Calculated properties

With r2SCAN meta-GGA, we obtain for monoclinic Ni5Pt7 (space group C2, #5) a worst-axis ρ0λ of 11.8 ×10⁻¹⁶ Ω m² and a spin polarisation of the current of 41 %.
Calculations on Y2RuSn2 (space group Ibam) with r2SCAN meta-GGA yield a worst-axis ρ0λ of 39.1 ×10⁻¹⁶ Ω m².
Calculations on tetragonal La4W3N10 (space group I4/mmm, #139) with r2SCAN meta-GGA yield a worst-axis ρ0λ of 371 ×10⁻¹⁶ Ω m².
With r2SCAN meta-GGA, we obtain for tetragonal MgHfZr (space group P4/nmm, #129) a worst-axis ρ0λ of 35.4 ×10⁻¹⁶ Ω m².
With r2SCAN meta-GGA, we obtain for Sc3Zn4Al2 (space group C2/m) a worst-axis ρ0λ of 18.3 ×10⁻¹⁶ Ω m² and a spin polarisation of the current of -4 %.
With r2SCAN meta-GGA, we obtain for ZrCu2Al2 (space group P4/nmm) a worst-axis ρ0λ of 13.8 ×10⁻¹⁶ Ω m².
Calculations on tetragonal W2AlSi3 (space group P4mm, #99) with r2SCAN meta-GGA yield a worst-axis ρ0λ of 40.2 ×10⁻¹⁶ Ω m².
With r2SCAN meta-GGA, we obtain for orthorhombic VIr6Al5 (space group Immm, #71) a worst-axis ρ0λ of 49.9 ×10⁻¹⁶ Ω m².
With r2SCAN meta-GGA, we obtain for tetragonal La2Pt3InGa4 (space group P-4m2, #115) a worst-axis ρ0λ of 39.6 ×10⁻¹⁶ Ω m².
Calculations on Sc3Ni8In (space group R3m) with r2SCAN meta-GGA yield a worst-axis ρ0λ of 17.3 ×10⁻¹⁶ Ω m².
With r2SCAN meta-GGA, we obtain for monoclinic Fe2Ni8Rh (space group C2/m, #12) a worst-axis ρ0λ of 12.9 ×10⁻¹⁶ Ω m² and a spin polarisation of the current of 72 %.
Calculations on rhombohedral Sc8P3Te3Se (space group R-3m, #166) with r2SCAN meta-GGA yield a worst-axis ρ0λ of 75.3 ×10⁻¹⁶ Ω m².
With r2SCAN meta-GGA, we obtain for orthorhombic ScFe2GaC (space group Cmcm, #63) a worst-axis ρ0λ of 40.3 ×10⁻¹⁶ Ω m².
Calculations on hexagonal Sr2AuZnSn2 (space group P-6m2, #187) with r2SCAN meta-GGA yield a worst-axis ρ0λ of 92.3 ×10⁻¹⁶ Ω m².
With r2SCAN meta-GGA, we obtain for rhombohedral Mg12Pd6Ga (space group R-3, #148) a worst-axis ρ0λ of 16.5 ×10⁻¹⁶ Ω m².
With r2SCAN meta-GGA, we obtain for orthorhombic Cr2Rh5Ge (space group Pbam, #55) a worst-axis ρ0λ of 24.0 ×10⁻¹⁶ Ω m² and a spin polarisation of the current of 4 %.
Calculations on tetragonal Zr2AgSn (space group P4/mmm, #123) with r2SCAN meta-GGA yield a worst-axis ρ0λ of 14.0 ×10⁻¹⁶ Ω m².
Calculations on AgSb2TeSe3 (space group R-3m) with r2SCAN+rVV10 yield a worst-axis ρ0λ of 57.4 ×10⁻¹⁶ Ω m².
With r2SCAN meta-GGA, we obtain for tetragonal TaMn2Pd9 (space group P4/mmm, #123) a worst-axis ρ0λ of 33.2 ×10⁻¹⁶ Ω m².
Calculations on tetragonal Ba2AgSn7 (space group P-4m2, #115) with r2SCAN meta-GGA yield a worst-axis ρ0λ of 170 ×10⁻¹⁶ Ω m².
With r2SCAN meta-GGA, we obtain for tetragonal Hf2InAl (space group P4/mmm, #123) a worst-axis ρ0λ of 33.9 ×10⁻¹⁶ Ω m².
With r2SCAN meta-GGA, we obtain for trigonal TiCrAlC (space group P-3m1, #164) a worst-axis ρ0λ of 82.7 ×10⁻¹⁶ Ω m².
With r2SCAN meta-GGA, we obtain for Ag5ZnSn (space group P4/mmm) a worst-axis ρ0λ of 12.4 ×10⁻¹⁶ Ω m².
Calculations on orthorhombic Mo12AlGe3 (space group Pmmm, #47) with r2SCAN meta-GGA yield a worst-axis ρ0λ of 12.1 ×10⁻¹⁶ Ω m².